With MS-PBEl, we obtain for zinc on the indium site (ZnIn) in InSn in #59 (x_Zn = 25%) an electronic density of states near the Fermi level (within about 0.4 eV) of 0.466 states/eV per atom. With DFT (r2SCAN), we obtain for Hf2Zr6CN7 in #2 an electronic density of states near the Fermi level (within about 0.4 eV) of 0.300 states/eV per atom. Calculations on Sc4WRu5 in #123 with r2SCAN-L yield an electronic density of states near the Fermi level (within about 0.4 eV) of 0.641 states/eV per atom. Calculations on chlorine on the carbon site (ClC) (site 2 of 2) in Ta5Ga2C3 in #166 (x_Cl = 16.7%) with DFT (PBEsol) yield an electronic density of states near the Fermi level (within about 0.4 eV) of 0.366 states/eV per atom. With SOGGA, we obtain for a neutral scandium antisite on the palladium site (ScPd) in Sc5PdGa4 in #123 (40-atom host supercell) an electronic density of states near the Fermi level (within about 0.4 eV) of 0.687 states/eV per atom. With hybrid DFT (HSE06), we obtain for Hf5SnSb2 in #15 an electronic density of states near the Fermi level (within about 0.4 eV) of 0.549 states/eV per atom. Calculations on zinc on the aluminum site (ZnAl) in β-NiAl (x_Zn = 25%) with TPSS yield an electronic density of states near the Fermi level (within about 0.4 eV) of 0.492 states/eV per atom. With DFT (PBEsol), we obtain for a neutral oxygen monovacancy (VO) (site 3 of 5) in Fe9O10 in #2 (38-atom host supercell) (remark: not the ground state) an electronic density of states near the Fermi level (within about 0.4 eV) of 0.700 states/eV per atom, a spin polarisation near the Fermi level of -49.81 %, a net spin magnetisation per cell of 73.17 Bohr magnetons and a largest on-site spin moment of 3.615 Bohr magnetons. With GFN1-xTB (tight binding), we obtain for a neutral tungsten monovacancy (VW) in Nb2WS5Se in #8 (36-atom host supercell) an electronic density of states near the Fermi level (within about 0.4 eV) of 0.847 states/eV per atom. Calculations on BaSrScTiO6 in #216 with hybrid DFT (HSE06) yield an electronic density of states near the Fermi level (within about 0.4 eV) of 0.454 states/eV per atom, a G_VRH of 87.13 GPa, a Hill-averaged Young's modulus of 220.5 GPa, a highest Γ-point phonon frequency of the simulation cell of 773.1 cm⁻¹, a νH of 0.266 and an aggregate compressional wave velocity VP of 7.228 km/s. With optB88-vdW, we obtain for a neutral ruthenium antisite on the lithium site (RuLi) in LiSr2RuO6 in #225 (40-atom host supercell) an electronic density of states near the Fermi level (within about 0.4 eV) of 0.586 states/eV per atom. Calculations on Ta2Mo2SSe6I in #8 (intermediate defect pair) with DFT (r2SCAN) (remark: doubtful: the average over energy may be far from the value at the Fermi level itself, and can even change the other way) yield an electronic density of states near the Fermi level (within about 0.4 eV) of 0.346 states/eV per atom. Calculations on the neutral oxygen interstitial (O_i) in Ti4NiAgAl6 in #44 (24-atom host supercell) with r2SCAN+rVV10 yield an electronic density of states near the Fermi level (within about 0.4 eV) of 0.541 states/eV per atom. With DFT (LDA), we obtain for K2AuBr4 in #123 an electronic density of states near the Fermi level (within about 0.4 eV) of 0.316 states/eV per atom. With optB86b-vdW, we obtain for the neutral oxygen interstitial (O_i) in Ge3Sb2Se3Te3 in #1 (33-atom host supercell) an electronic density of states near the Fermi level (within about 0.4 eV) of 0.293 states/eV per atom. Calculations on Zr3NO in #148 with DFT (PBEsol) yield an electronic density of states near the Fermi level (within about 0.4 eV) of 0.450 states/eV per atom. Calculations on a neutral aluminum monovacancy (VAl) (site 3 of 3) in LaY2Al9 in #12 (36-atom host supercell) with DFT (r2SCAN) yield an electronic density of states near the Fermi level (within about 0.4 eV) of 0.469 states/eV per atom. Calculations on Se substituting for S in rock-salt ScS in Fm-3m (1 in 16) with vdW-DF2 yield an electronic density of states near the Fermi level (within about 0.4 eV) of 0.669 states/eV per atom. Calculations on a neutral iridium antisite on the aluminum site (IrAl) in TaIrAl in #189 (27-atom host supercell) with DFT (r2SCAN) yield an electronic density of states near the Fermi level (within about 0.4 eV) of 0.390 states/eV per atom. Calculations on a neutral iron monovacancy (VFe) in quadruple perovskite YFe4Cu3O12 in #204 (40-atom host supercell) with DFT (PBEsol) yield an electronic density of states near the Fermi level (within about 0.4 eV) of 0.508 states/eV per atom, a spin polarisation near the Fermi level of -34.87 %, a net spin magnetisation per cell of 11.97 Bohr magnetons and a largest on-site spin moment of 1.567 Bohr magnetons. Calculations on a neutral magnesium antisite on the silver site (MgAg) in Mg4RhPd2Ag in #166 (32-atom host supercell) with hybrid DFT (HSE06) yield an electronic density of states near the Fermi level (within about 0.4 eV) of 0.335 states/eV per atom. With DFT (PBEsol), we obtain for the neutral boron interstitial (B_i) in Sc2ZrGa9 in #123 (48-atom host supercell) an electronic density of states near the Fermi level (within about 0.4 eV) of 0.357 states/eV per atom. With hybrid DFT (HSE06), we obtain for a neutral titanium antisite on the hafnium site (TiHf) (site 1 of 2) in Hf4ZrTiN6 in #143 (36-atom host supercell) an electronic density of states near the Fermi level (within about 0.4 eV) of 0.232 states/eV per atom. Calculations on W2Cr2CN3 in #187 with hybrid DFT (HSE06) yield an electronic density of states near the Fermi level (within about 0.4 eV) of 0.408 states/eV per atom.